DFT results

HSE06 run on GaP, antimony replacing gallium, lowest-energy structure taken separately for each charge (remark: not checked against measurements) finished: E(+/0) - E_VBM = 1.44 eV, pressure coefficient of the energy separation from the VBM up to the (+1/0) level = 16 meV/GPa, pressure derivative of the (+1/0) level depth below the conduction-band minimum = -36 meV/GPa